Calculated properties

crystal, space group, theory, electron band mass [m₀]
Cd3Mg3S2Se4, "P3m1, No. 156", mBJ, 0.27
KAgHgS2, "C2/m, No. 12", mBJ, 0.38